Simulation summary

tetragonal SnSrF₄ (P4/nmm, #129) by r2SCAN and r2SCAN+rVV10 -> highest LO frequency of the IR-active modes 480 cm-1
Aurivillius-phase SrBi2Ta2O9 (Cmc21) by r2SCAN meta-GGA -> highest LO frequency of the IR-active modes 922 cm-1
triclinic C₁₀H₈ClCuN₂S (P1̄, #2) by r2SCAN and r2SCAN+rVV10 -> highest LO frequency of the IR-active modes 3227 cm-1
monoclinic AuCuS₄ (P2/c, #13) by r2SCAN meta-GGA -> highest LO frequency of the IR-active modes 464 cm-1
monoclinic InCd₂AgS₄ (Cm, #8) by r2SCAN and r2SCAN+rVV10 -> highest LO frequency of the IR-active modes 343 cm-1
monoclinic Zn₂Ba₂P₂O (C2/m, #12) by r2SCAN meta-GGA -> highest LO frequency of the IR-active modes 448 cm-1
rhombohedral BiLa₃S₆ (R3̄, #148) by r2SCAN and r2SCAN+rVV10 -> highest LO frequency of the IR-active modes 316 cm-1
monoclinic ScBiCa₂O₆ (P2₁/c, #14) by r2SCAN meta-GGA -> highest LO frequency of the IR-active modes 686 cm-1
SrAgF5 (C2/c) by r2SCAN and HSE06 -> highest LO frequency of the IR-active modes 579 cm-1
Ba2Ti6O13 (C2/m) by r2SCAN+U and HSE06 -> highest LO frequency of the IR-active modes 899 cm-1
hexagonal LaSF (P6₃/mmc, #194) by r2SCAN meta-GGA -> highest LO frequency of the IR-active modes 403 cm-1
tetragonal Mo₂CaSrO₈ (I4̄m2, #119) by r2SCAN meta-GGA -> highest LO frequency of the IR-active modes 946 cm-1
beta-SrNH by r2SCAN meta-GGA -> highest LO frequency of the IR-active modes 3307 cm-1
trigonal InZnAgF₆ (P3̄1c, #163) by r2SCAN meta-GGA -> highest LO frequency of the IR-active modes 492 cm-1
In(NH3)(NH2)F2 (P21/c) by r2SCAN and r2SCAN+rVV10 -> highest LO frequency of the IR-active modes 3515 cm-1
monoclinic Ga₂Si₂O₇ (C2/m, #12) by r2SCAN meta-GGA -> highest LO frequency of the IR-active modes 1302 cm-1
monoclinic MoDySr₂O₆ (P2₁/c, #14) by r2SCAN+U and HSE06 -> highest LO frequency of the IR-active modes 730 cm-1
Mg2HfO4 (C2/m) by r2SCAN meta-GGA -> highest LO frequency of the IR-active modes 744 cm-1
AgCuF4 (P21/c) by PBEsol+U -> highest LO frequency of the IR-active modes 556 cm-1
cubic BiLi₃ by r2SCAN meta-GGA -> highest LO frequency of the IR-active modes 317 cm-1
monoclinic Lu₂GeO₅ (C2/c, #15) by r2SCAN meta-GGA -> highest LO frequency of the IR-active modes 863 cm-1
triclinic Sn₂Se₃S (P1̄, #2) by r2SCAN and r2SCAN+rVV10 -> highest LO frequency of the IR-active modes 304 cm-1
LiYP4O12 (C2/c) by r2SCAN meta-GGA -> highest LO frequency of the IR-active modes 1338 cm-1
arsenopyrite-type RhP₂ by r2SCAN meta-GGA -> highest LO frequency of the IR-active modes 462 cm-1